Simulation summary

| compound | symmetry | method | remark | formation enthalpy [eV per atom] |
|---|---|---|---|---|
| monoclinic SnSSe | Pm | MACE-MPA-0+D3(BJ) (machine-learned potential) | - | -0.47 |
| MoAg | R-3m | DFT-r2SCAN | - | 0.55 |
| orthorhombic Ir3Pd5 | Cmmm | vdW-DF2 | - | 0.13 |
| tetragonal ordered Ga0.2Al0.8As | I-4m2 | DFT-HSE06 | - | -0.61 |
| orthorhombic TiTa2Mo | Immm | DFT-PBEsol | - | -0.07 |
| tetragonal HfZr4In | P4/mmm | rMS-RPBEl | - | -0.11 |
| orthorhombic ordered HgSe0.125Te0.875 | Pmm2 | DFT (LDA) | doubtful: it includes the strain energy of another functional's geometry | -0.15 |
| Ba4YBiO8 | Cmmm | DFT-r2SCAN | - | -2.76 |